crystal	symmetry	system	theory	result
Mn3Rh4PdAgIn3	I-4m2	(001) surface	DFT-r2SCAN	E_surf 1.21 J/m²
RbCs3Te	Pm-3m	-	DFT-HSE06	calculated band gap Eg 0.00 eV
CuK4Cl5	C2/m	-	DFT-r2SCAN	calculated density 2.14 g cm⁻³; cohesive energy per atom 3.25 eV per atom
TiW8	I4/mmm	-	DFT-r2SCAN	G-modulus 144 GPa; modulus of elasticity 372 GPa